DFT results

MgLa$_{2}$FeSe$_{5}$S in P1 by HSE06 → magnetic moment per atom 0.08 μ_B/atom
Ti$_{4}$In, (010) slab, thickness ≈ 8 Å, indexed as {001} in the underlying tetragonal cell, Tl substituted for the outermost In by PBEsol → magnetic moment per atom 0.28 μ_B/atom